Calculated properties

The adsorbed product of the step O-H* + TiCl4 → O-TiCl3* + HCl on hydroxylated MgO(111), with 13.1 bridging OH per nm² (coverage 1.09 per nm²) was studied in r²SCAN on r²SCAN+rVV10 geometries (remark: the product may have lower forms), where its shift of the vacuum level by the adsorbate (relative to the adsorbate-free surface) equals 3.37 eV. Within r²SCAN+rVV10, a short-circuited capacitor of tetragonal P4mm BaTiO3 (001) between a SrO-terminated SrRuO3(001) bottom electrode and an Au(001) top electrode (17 cation planes thick, ending in TiO2, cubic perovskite SrRuO3 and fcc Au strained to fit the film, abrupt single-domain model, polarized away from the top interface, planes counted from the interface that the polarization points away from) (remark: not checked against measurements) is found to have a density of states at the Fermi level in cation plane 13 of 0.00052 per eV per cation, a density of states at the Fermi level in cation plane 14 of 3.6e-05 per eV per cation, a density of states at the Fermi level in cation plane 15 of 0.0058 per eV per cation, a density of states at the Fermi level in cation plane 16 of 0.0012 per eV per cation and a density of states at the Fermi level in cation plane 17 of 0.078 per eV per cation. Within HSE06-D3(BJ)//r²SCAN+rVV10, the reaction O-H* + AlBr3 → O-AlBr2* + HBr (first ligand exchange) on α-cristobalite SiO2(101) with 4.9 single silanols per nm² (1.63 nm² cell) is found to have a computed gap of the thin slab with its surface states (before the step) of 7.75 eV, a highest occupied level of the slab (before the step, relative to vacuum) of -9.19 eV, a lowest unoccupied level of the slab (before the step, relative to vacuum) of -1.44 eV, a computed gap of the thin slab with its surface states (after the step, with any gaseous product gone) of 6.63 eV, a highest occupied level of the slab (after the step, with any gaseous product gone, relative to vacuum) of -8.38 eV and a lowest unoccupied level of the slab (after the step, with any gaseous product gone, relative to vacuum) of -1.75 eV. Within rev-vdW-DF2, AlCl3 on Al/Sc-terminated Al3Sc(111) + 2.5 Me-amd/nm² precoverage (2.03 nm² cell, Me-amd: N,N'-dimethylacetamidinate) (remark: the layer rearranges into a higher form than its reference, and a lower one may exist) is found to have a shortest bond from adsorbate Al to surface Al of 2.71 Å, a shortest bond from adsorbate Al to surface Sc of 3.02 Å, a shortest bond from adsorbate Cl to surface Sc of 2.66 Å and a longest Al-Cl bond length within the adsorbate of 2.26 Å. An O atom (bonded to 3 In and 1 Zn; 3.73 Å from the defect) at interstitial H (charge +1; as a hydroxyl; nearest metals Zn at 2.6 Å, In at 2.6 Å, Ga at 2.6 Å, In at 2.7 Å and Zn at 2.8 Å) in InGaZnO4 with an amorphous structure was studied in LAK on r²SCAN geometries (remark: such values missed their lab check; a learned potential made the glass; includes a lasting rearrangement of the glass), where its quadrupole coupling C_Q of ¹⁷O equals 1.38 MHz. the gas-phase reaction Hf(CH3O)(MeCp)2(CH3) + HOSiH2OSiH2OH → Hf(OSiH2OSiH2OH)(MeCp)2(CH3) + CH3OH (path: proton relay through the neighboring OH; second reactant: a molecular model of a pair of neighbouring silanols; surface modeled: silica) was studied in transition-state theory with Eckart tunneling on ωB97M-V//ωB97X-D3(BJ) (remark: not checked against measurements; the direct proton transfer may be lower; overstated, as the saddle lies below the reactants), where its log10 of the reaction probability per collision (100 °C, high-pressure limit) equals -8.7, its log10 of the reaction probability per collision (200 °C, high-pressure limit) equals -8.9, its log10 of the reaction probability per collision (300 °C, high-pressure limit) equals -9.0 and its log10 of the reaction probability per collision (400 °C, high-pressure limit) equals -9.0. N replacing O complexed with Ca replacing Zr in monoclinic ZrO2 (space group P21/c, No. 14) (charge +1, at a 3-fold site of O, C1 symmetry) was studied in PBEsol at r²SCAN's lattice, where its bond length N-O (at the defect) equals 1.257 Å. Within DFT-LDA, zb-AlN with 6.25% of the cations replaced by Ca and 2.08% of the N sites left vacant for charge compensation (stress-free, one quasi-random Al45Ca3N47 cell) (remark: not checked against measurements) is found to have a lattice constant a of 4.389 Å. Within RPBE, Al3Ta (space group I4/mmm, No. 139) (D022 structure, in uniaxial strain normal to (001), lateral lattice held) (remark: not checked against measurements; in r2SCAN an instability sets in before the peak) is found to have an ideal strength in uniaxial strain (first peak of the true stress) of 27.7 GPa and an engineering tensile strain at the peak stress of 24 %. Within ωB97M-V/SMD//B3LYP-D4, the intermediate in the aqueous oxidation of the Ge-Ge bond of Ge(OH)2F-GeH3 (a cluster model of germanium) by HO2⁻ (3 further explicit waters, etchant at 1 mol/L, multistep oxidation; at this point: adduct) is found to have a Ge-Ge Wiberg bond order (bond to the leaving group) of 0.89, an intrinsic atomic orbital charge on the central Ge of 1.36 e and an intrinsic atomic orbital charge on the leaving Ge of 0.23 e. F adatom on Si-terminated tetragonal WSi2(112) at an F precoverage of 14.5 nm⁻² (1.24 nm² cell) was studied in rev-vdW-DF2 (remark: the surface itself rearranges; the layer rearranges into a lower form than its reference; may include a further rebuilding of the surface), where its net Bader charge on the adsorbate equals -0.82 e, its work function change on adsorption equals -0.17 eV and its highest harmonic wavenumber of the adsorbate equals 695 cm-1. Within rev-vdW-DF2, cyclo[C(CH2CH3)CH2CH2CH2CH] adsorbed on Rh(100) is found to have a zero-point energy change on adsorption of -0.1 eV, a net Bader charge on the adsorbate of -0.08 e, a work function change on adsorption (one adsorbate per 1.16 nm²) of -1.01 eV and a highest harmonic wavenumber of the adsorbate of 3021 cm-1. the gas-phase protolysis RhF6 + (CH3)3CNH2 → Rh((CH3)3CNH)F5 + HF was studied in r²SCAN-D4//ωB97X-D3(BJ) (remark: the same calculation in ωB97M-V missed its lab check on activation energies), where its activation enthalpy at 298 K (from separated reactants, quartet path) equals -18.8 kJ/mol. Within r²SCAN on HSE06 geometries, O replacing N complexed with O replacing N in AlN (charge -1, spin 1/2, about C1 symmetry, nucleus: Al with 4 N at 1.85 to 1.90 Å, 5.32 Å from the atom with the most spin) (remark: this charge is never the stable one) is found to have a quadrupole coupling eQVzz/h of ²⁷Al of -3.07 MHz and a net spin on the atom (in its Voronoi cell) of 0.009 electrons. inward diffusion of P at the Si-terminated Mo3Si(110) surface (1.5 P atoms/nm², from its most stable site on the surface to that up to 2.15 Å deep) was studied in r²SCAN+rVV10 + harmonic transition-state theory on rescaled rev-vdW-DF2 geometries and vibrations (remark: not checked against measurements; the saddle leads to a state with a displaced host atom), where its log10 of the rate constant in s⁻¹ (200 °C) equals -23.3, its log10 of the rate constant in s⁻¹ (300 °C) equals -17.1 and its log10 of the rate constant in s⁻¹ (400 °C) equals -12.7. An O atom (bonded to 1 In and 2 Ga; 3.38 Å from the defect) at an O vacancy (charge +2; the missing O was bonded to 3 In and 1 Ga; nearest metals In at 2.4 Å, Ga at 2.5 Å, In at 2.5 Å, In at 2.6 Å and Ga at 3.3 Å) in amorphous oxide of In and Ga in the atomic ratio 2:1 was studied in LAK on r²SCAN geometries (remark: such values missed their lab check; a learned potential made the glass; includes a lasting rearrangement of the glass), where its quadrupole coupling C_Q of ¹⁷O equals 5.66 MHz. C-doped InAlP2 (P-4m2, 3.12% of In sites substituted, 3.4×10²⁰ cm⁻³) (ordered alloy, periodic array of neutral dopants, at the undoped r2SCAN lattice, site symmetry m, no spin-orbit coupling) was studied in r2SCAN meta-GGA (remark: not checked against measurements; another form is close in energy, and other methods may prefer it), where its shift on doping of the lowest level into which the valence band edge splits (majority spin) equals -0.199 eV, its spectral weight of the lowest level into which the valence band edge splits (majority spin) equals 7 %, its shift on doping of the second-lowest level into which the valence band edge splits (majority spin) equals -0.003 eV, its spectral weight of the second-lowest level into which the valence band edge splits (majority spin) equals 47 %, its shift on doping of the third-lowest level into which the valence band edge splits (majority spin) equals 0.037 eV and its spectral weight of the third-lowest level into which the valence band edge splits (majority spin) equals 29 %. SiHCl3* on Si-terminated CoSi2(111) at a preadsorbed Cp coverage of 4.0 nm⁻² (1.49 nm² cell) was studied in r²SCAN+rVV10//rev-vdW-DF2 (remark: the same calculation in rev-vdW-DF2 missed its lab check on clean surfaces; the layer has a lower arrangement that the search missed), where its adsorption energy (negative if bound) equals -0.46 eV. N-substituted o-ZrO2 (Pca2₁, polar) with N on 3.12% of anion sites and compensating vacancies on 1.56% of O sites (clamped to the polar phase's (001) plane at -2% biaxial strain, in its own lowest orientation, Zr32O61N2 cell) was studied in r2SCAN meta-GGA (remark: not checked against measurements), where its energy relative to the polar Pca21 film equals -25.0 meV per formula unit. Within HSE06-D3(BJ)//r²SCAN+rVV10, the etch step (*Ge)(*GeF)(*Si)SiF → the surface without it + SiF2(g) (SiF2 leaving, with its neighbour's F; once the site has reacted with 1 F2) on bare Si0.5Ge0.5(100) with buckled dimers (p(2×2)) (1.22 nm² cell) (remark: its k-points omit Γ, so the gap may be too wide; one random arrangement of the alloy) is found to have a computed gap of the thin slab with its surface states (before the step) of 1.04 eV, a highest occupied level of the slab (before the step, relative to vacuum) of -5.91 eV and a lowest unoccupied level of the slab (before the step, relative to vacuum) of -4.87 eV. Within transition-state theory on RPBE with r²SCAN+rVV10's prefactor, a lone Co adatom on the Ga-alloyed Al(111) surface, with Ga in 25% of top-layer sites (remark: not checked against measurements; the adatom is metastable, as it's lower once it enters or rearranges the surface; functionals disagree on its spin; the added element's arrangement is assumed; the prefactor is assumed, and may be tenfold off) is found to have a rate per path of exchange with a surface atom (25 °C) of 1.1e+10 s⁻¹, a rate per path of exchange with a surface atom (100 °C) of 3.6e+10 s⁻¹ and a rate per path of exchange with a surface atom (250 °C) of 1.4e+11 s⁻¹. the gas-phase ligand exchange MoCp2Cl2 + AlCl3 → MoCpCl3 + AlCpCl2 was studied in ωB97X-D3(BJ), where its Mo-C distance (reacting bond in the first reactant) equals 2.22 Å, its Mo-C Mayer bond order (reacting bond in the first reactant) equals 2.61, its Hirshfeld charge on the Mo in the first reactant equals 0.50 e, its Al-Cl distance (reacting bond in the second reactant) equals 2.07 Å, its Al-Cl Mayer bond order (reacting bond in the second reactant) equals 1.27 and its Hirshfeld charge on the Al in the second reactant equals 0.54 e. Within r²SCAN+rVV10, a surface Cu atom (bonded to O; 2.9 Å below the adsorbate-free surface's top heavy atom; one of 3 alike) beside reacted AlMe2(OiPr) (split into C4H10AlO (on Cu and O) and CH3 (on O)) on pristine Cu2O(111) (coverage 0.81 per nm²) (remark: another termination may be more stable; the surface is metastable, as it has a lower form; includes a rearrangement of the slab; other products may be lower) is found to have a bond length Cu-O of 1.88 Å. Within HSE06 hybrid DFT, V_O in a-In-Si-O (In:Si = 14:1) (mean over 5 sites with 3 In around the O site) (remark: a learned potential made the glass; probably too shallow; leaves out levels buried in the valence band; some of its traps are shallow in r2SCAN, and may ionise in a larger cell) is found to have a filled Kohn-Sham defect level relative to the conduction band minimum (charge 0) of -1.06 eV.